r²SCAN+rVV10 run on CrH2C4PO4 in Cmce finished: 3d-projected electron count per Cr site in the occupied bands = 5.5, occupied Cr 3d band center relative to the valence band maximum = -2.00 eV, 1s-projected electron count per H site in the occupied bands = 1.0, occupied H 1s band center relative to the valence band maximum = -6.24 eV, 2p-projected electron count per C site in the occupied bands = 2.1, occupied C 2p band center relative to the valence band maximum = -6.02 eV